Compound & Space group & Theory & Result \\
\hline
CuGaCr$_4$Se$_8$ & F-43m & r2SCAN meta-GGA & B/G 2.06; v$_l$ 4.82 km s⁻¹; transverse elastic wave velocity v$_t$ 2.61 km s⁻¹; mean sound velocity v$_m$ 2.92 km s⁻¹; Θ$_D$ 316 K; glass limit of κ$_{lat}$ 0.74 W/(m K) \\
spinel manganese dioxide & - & r²SCAN + SOC & spin part of the magnetisation 1.06 T \\
TiPdAuAl & F-43m & r2SCAN meta-GGA & B$_0$ 165 GPa \\
LaIrGa & P-62m & r2SCAN meta-GGA & 5d-projected electron count per La site in the occupied bands 2.2; mean energy of the filled lanthanum 5d states measured from the Fermi level -2.78 eV; 4f-projected electron count per La site in the occupied bands 0.2; mean energy of the filled lanthanum 4f states measured from the Fermi level -1.87 eV; 5d-projected electron count per Ir site in the occupied bands 8.0; mean energy of the filled iridium 5d states measured from the Fermi level -2.41 eV \\
FrRb$_2$F$_3$ & Immm & r2SCAN meta-GGA & mean atomic volume 24.7 Å3/atom \\
Sr$_2$MgIn$_2$ & C2/m & r2SCAN meta-GGA & stiffness coefficient c$_{46}$ 1.7 GPa \\
GaCr3S6 & P3m1 & r2SCAN meta-GGA & elastic shear modulus 41.2 GPa; elastic modulus 105 GPa; Poisson's ratio 0.27; crystallographic density D$_x$ 3.76 g/cc; incompressibility K 75.9 GPa; universal anisotropy index (5G_V/G$_R$ + K$_V$/K$_R$ − 6) 0.23 \\
C$_2$H$_3$KN$_8$O$_2$ & P-1 & r²SCAN+rVV10 & 3p-projected electron count per K site in the occupied bands 6.0; occupied K 3p band centre relative to the VBM -11.62 eV; 2p-projected electron count per C site in the occupied bands 2.0; occupied C 2p band centre relative to the VBM -6.48 eV; 2p-projected electron count per O site in the occupied bands 4.5; occupied O 2p band centre relative to the VBM -3.50 eV \\
ScCu$_3$Ge$_2$ & C2/m & r2SCAN meta-GGA & ε′(633 nm) -2.2; ε$_2$ at 633 nm 21 \\
Ag$_8$Zn$_2$Al & C2/m & r2SCAN meta-GGA & Bader partial charge averaged over Ag sites -0.21 e; Bader partial charge averaged over Zn sites 0.30 e; Bader partial charge averaged over Al sites 1.05 e \\
layered LiFeO2 & R-3m & r²SCAN+U & effective mass of electrons 2.20 m₀ \\
H$_2$BOF$_3$·H$_2$O & P2$_1$/c & r²SCAN+rVV10 & electron effective mass along an axis tilted 2 degrees from [10−1] 0.58 m₀; m$_e$* perpendicular to that axis 0.59 m₀ \\
Mg$_2$AlTi$_3$S$_8$ & R-3m & r2SCAN meta-GGA & plasma energy 0.36 eV; rms Fermi velocity ⟨v_F²⟩^(1/2) 0.79 ×10⁵ m/s; ρλ 327 ×10⁻¹⁶ Ω m²; smallest intraband plasma frequency 0.27 eV; ω$_p$,max 0.40 eV; product of resistivity and electron mean free path along the most favourable axis 274 ×10⁻¹⁶ Ω m² \\
YAuP$_2$ & P4/nmm & r2SCAN meta-GGA & interband ε$_2$ at 0.5 eV 14; interband ε$_2$ at 0.75 eV 25; interband ε$_2$ at 1 eV 16; interband ε$_2$ at 1.25 eV 14; interband ε$_2$ at 1.5 eV 13; interband ε$_2$ at 2 eV 14 \\
ScCuZn$_3$ & P2$_1$/m & r2SCAN meta-GGA & Bader partial charge averaged over Sc sites 1.53 e; Bader partial charge averaged over Cu sites -0.35 e; Bader partial charge averaged over Zn sites -0.39 e \\
vanadium(III) oxyfluoride & P2$_1$/c & HSE06 hybrid DFT & calculated bandgap energy 2.42 eV \\